Compound, Space group, System, Method, Remark, Result
B substituting for one Mo atom at a depth of 1.7 Å in Si-terminated hexagonal MoSi2(10-11), -, B displaced from the lattice site after relaxation, rev-vdW-DF2, "this method missed its lab check on pure metals; reference state: metastable, as the impurity lies lower away from the site", "seg. energy (ref. like site at depth 4.6 Å, negative favors this site) -1.94 eV"
hexagonal GaN, "P6_3mc, no. 186", "Ge_N at the PSF on the (11-20) plane, 1/2[1-101] shift, net charge -1 in units of the elementary charge", r²SCAN, not checked against measurements, "E_seg at the site nearest the fault plane, negative for binding -0.630 eV"
cubic SiC, "F-43m, no. 216", "boron replacing carbon at the intrinsic stacking fault on the (111) plane, defect charge of -1", PBEsol on rescaled r²SCAN geometries (VASP), not checked against measurements; uncertain by about 0.01 eV from the potential step across the fault, "dopant segregation energy at the site closest to the fault plane, taken from the side of the polar fault with the lower dopant energy, negative values meaning segregation is favored 0.057 eV; dopant segregation energy at the most favorable site near the fault, taken from the side of the polar fault with the lower dopant energy, negative values meaning segregation is favored -0.036 eV"
C in place of one Ni atom in the top plane of the Ni-terminated δ-Ni2Si(100) surface, -, "axes b < a < c, C relaxes off the site", RPBE on rescaled rev-vdW-DF2 geometries, the same calculation in rev-vdW-DF2 missed its lab check on pure metals, "seg. energy (ref. like site at depth 4.4 Å, negative favors this site) -1.54 eV"
hexagonal Ru, "P6_3/mmc, no. 194", Nb substituting for Ru at the (10-11) coherent twin boundary, RPBE on r²SCAN geometries, not checked against measurements; the reference site may not be converged, segregation energy at the smaller site in the fault plane (negative = bound) 0.195 eV; segregation energy at the lowest-energy site near the fault (negative = bound) -0.361 eV
Al, Fm-3m, P on Al's site at the coherent twin boundary on (111), PBEsol on rescaled r²SCAN geometries (VASP), not checked against measurements; a lower structure may be missing, "E_seg at the site nearest the fault plane, negative for binding -0.051 eV"
cubic TiN, "Fm-3m, no. 225", Pd substituting for Ti at the cation-centred (111) coherent twin boundary, RPBE on r²SCAN geometries, not checked against measurements; the reference site may not be converged; a lower structure may be missing, "E_seg at the site nearest the fault plane, negative for binding -0.343 eV"
GaSb, F-43m, "Si on Sb's site at the coherent twin boundary on (111), a rotation twin, charge -1", r²SCAN, not checked against measurements, "dopant segregation energy at the site closest to the fault plane, taken from the side of the polar fault with the lower dopant energy, negative values meaning segregation is favored 0.043 eV; dopant segregation energy at the most favorable site near the fault, taken from the side of the polar fault with the lower dopant energy, negative values meaning segregation is favored 0.000 eV"
Hf substituting for one Si atom at a depth of 3.0 Å in Co/Si-terminated CoSi(100), -, -, rev-vdW-DF2, this method missed its lab check on pure metals, "seg. energy (ref. like site at depth 4.4 Å, negative favors this site) -0.13 eV"
cubic Si, "Fd-3m, no. 227", "Cr interstitial at the (111) intrinsic stacking fault, defect charge of +1", PBEsol on r²SCAN geometries, not checked against measurements, segregation energy at the lowest-energy site in the fault (negative = bound) 0.107 eV; segregation energy at the lowest-energy site near the fault (negative = bound) -0.008 eV
Pt, Fm-3m, interstitial C at the intrinsic stacking fault on (111), PBEsol on r²SCAN geometries, not checked against measurements, segregation energy at the lowest-energy site in the fault (negative = bound) -0.194 eV
BN, F-43m, "Al on B's site at the coherent twin boundary on (111), a rotation twin, charge 0", HSE06 on r²SCAN geometries, not checked against measurements, "E_seg at the site nearest the fault plane, negative for binding -0.107 eV; segregation energy at the lowest-energy site near the fault (negative = bound) -0.208 eV"